Calculated properties

When the wet-etch step in which aqueous HF$_2$⁻ breaks the Si-N bond of the SiCN cluster model SiF$_3$-NHCH$_3$ (3 extra explicit H2O, [etchant] = 1 M, associative pathway) is calculated with DLPNO-CCSD(T)/CBS//B3LYP-D4 plus ωB97M-V/SMD solvation (remark: this method missed its lab check), the free energy of the pre-reaction complex with respect to the isolated reactants at 25 °C is 29.6 kJ/mol, the free-energy difference at 25 °C (first intermediate, an adduct, minus separated reactants) is -17.7 kJ/mol, the Gibbs energy ΔG at 25 °C of transition state 2 (2 hydrogen transfers) referenced to infinitely separated reactants is -0.9 kJ/mol, the relative Gibbs energy of the adduct INT2 (25 °C, separated reactants as zero) is -61.0 kJ/mol, the relative Gibbs energy of the third transition state (Si-F bond formation, 25 °C, separated reactants = 0) is -39.5 kJ/mol and the G$_{rel}$ of the 3rd intermediate (adduct, T = 25 °C, zero at isolated reactants) is -116.1 kJ/mol.
When gaseous SnMeBr (name: bromo(methyl)tin) is calculated with G0W0@ωB97X-D3(BJ)//ωB97X-D3(BJ), the IE of occupied level 1, numbered from the top with degenerate levels merged is 8.8 eV.
We ran r²SCAN on GeTe (R3m, No. 160) (polar rhombohedral structure, shear along [$\bar{1}$101] on (11$\bar{2}$0), other stresses fully relaxed) (remark: the structure may change to another form before the highest stress) and found that its ε$_⊥$ (normal to the slip plane) at shear strain γ = 12.2% is 11.3 % and its ε$_⊥$ (normal to the slip plane) at shear strain γ = 14% is 13.6 %.
We ran GGA-PBEsol on rutile-structured TiO$_2$ with Ti-site co-substitution of 1 Er and 1 Ta per 16-f.u. supercell (most stable ordering identified (Cm), optimized at zero stress, undistorted rutile axes labeled so that a ≤ b) (remark: the same calculation in r2SCAN+rVV10 missed its lab check; the rutile cell can't hold a distortion that may lower it; functionals disagree on how polar it is; undoped rutile TiO2 comes out much too soft) and found that its soft-mode frequency ω$_s$ in the a direction is 39 1/cm, its soft-mode frequency (E ∥ b) is 39 1/cm, its frequency of the soft mode polarized along c is 70 1/cm, its fraction of the a-axis ionic permittivity due to the soft mode is 0.22, its proportion of the ionic dielectric response along b arising from the soft phonon is 0.22 and its fractional soft-mode contribution to ε$_{ion}$ along c is 0.22.
We ran r2SCAN+rVV10 on substoichiometric polar Pca2_1 ZrO$_2$ with uncompensated oxygen vacancies occupying 3.12% of the O sublattice (Zr$_{32}$O$_{62}$ supercell of a (111) film at 0% biaxial strain, uniform switching path through the tetragonal structure) and found that its mean anion shift relative to the cation sublattice is 0.614 Å and its average dynamical charge per anion along the switching path is -1.98 e.
When a Si atom (in SiH2; bonded to 2 H, and to O and Si of the surface) of reacted SiH2 (turned into H3OSi (with OH from the slab, on Si)) on dimerized Si(100) (2×1) fully covered by OH/H pairs, one per dimer, with the OH groups in line along one side of the row (at a coverage of 0.85/nm²) is calculated with r2SCAN ΔSCF on r2SCAN+rVV10 geometries (remark: not checked against measurements; the surface is metastable, as it has a lower form; other products may be lower), the Si 2p3/2 BE shift from Si with 2 bonded H neighbors in SiH$_2$ vapor is -3.27 eV, the initial-state contribution to the Si 2p3/2 core-level shift relative to Si bonded to 2 H in gas-phase SiH$_2$ is -0.50 eV and the final-state component ΔE$_{final}$ of the Si 2p3/2 shift from Si bonded to 2 H in SiH$_2$ gas is -2.77 eV.
When Si–N bond cleavage in the silicon nitride cluster model Si(OH)$_2$F-NHSiH$_3$ by two HF molecules in aqueous solution (explicit solvation by 3 extra waters, 1 molar etchant in preassociated form, associative channel, distinct from the lowest channel identified) is calculated with ωB97M-V/C-PCM//B3LYP-D4 (remark: this method missed its lab check; ωB97M-V's Si-N barriers are far below those from measured etch rates), the Δ‡G at 25 °C (greatest increase from the reactants or any preceding local minimum) is 54.9 kJ/mol.
We ran LAK on r2SCAN geometries on a Zn atom (bonded to 4 O; 3.20 Å from the defect) at an O vacancy (charge 0; the missing O was bonded to 2 In and 1 Zn; nearest metals Zn at 1.2 Å, In at 1.9 Å, In at 2.1 Å, Zn at 3.2 Å and Zn at 3.4 Å) in amorphous ternary oxide containing indium and zinc in a mole ratio of 1 to 3 (remark: such values missed their lab check; a learned potential made the glass) and found that its electric quadrupole interaction constant C_Q(⁶⁷Zn) is -26.1 MHz.